First-principles data

compound	space group	method	remark	result
Ge<sub>5</sub>SnN<sub>8</sub>	No. 6	rev-vdW-DF2	-	theoretical smallest valence-to-conduction band gap at the same k-point 1.496 eV
ilmenite-type LiTaO3	R-3	DFT (r2SCAN)	doubtful: it includes the strain energy of another functional's geometry	relative energy E<sub>rel</sub> (reference: C2/c structure) -18.06 meV per atom